Formula  System  Theory  Remark  out-of-plane electric field E_z inside the film (negative if antiparallel to P) [MV/cm]
shorted parallel-plate capacitor made of (0001)-oriented WZ AlN and (111)-oriented, titanium-terminated TiN electrodes  thickness 16 cation planes, B1-TiN strained in plane to the ferroelectric, atomically sharp interfaces, monodomain  RPBE on r2SCAN+rVV10 geometries  not checked against measurements; sensitive to spin  0.9
w-Al0.67Sc0.33N(0001) capacitor (Pt(001) electrodes, shorted, V = 0)  8 cation monolayers, chemically ordered with zigzag rows of the minor cation, single-domain state, abrupt contacts to fcc Pt strained onto the film  LDA on r2SCAN+rVV10 geometries  not checked against measurements; the electrode is strained by up to 5.8%  1.0